compound & symmetry & case & method & r_min(Mo–O), charge state q = 0 [Å] & r_min(Mo–O), charge state q = -2 [Å] \\
\hline
ZrSiO4 & I41/amd & interstitial Mo & DD-RSH-CAM & 2.14 & 2.12 \\